DFT results

Formula  Symmetry  Method  Result
C impurity in strained Si(001) under Sb (ε = +1.2%, Δμ_Sb = −0.42 eV)  -  Ours   (r2SCAN)  surface energy 0.724 J/m²; clearing potential -1.10 eV; mean surface stress -0.0940 N/m; distance to a phase boundary 0.68 eV
trigonal Ta₂Sn₂C  P3̄m1, #164  PBEsol  volume 18.1 Å³ per atom